DFT-r2SCAN predicts that the (110) HgMgGe2P4 surface (space group I-4) has an E_surf of 0.7 J m-2.
r2SCAN+rVV10 gives CsAs5S8 (space group Cm) a V/N of 24 Å³/atom.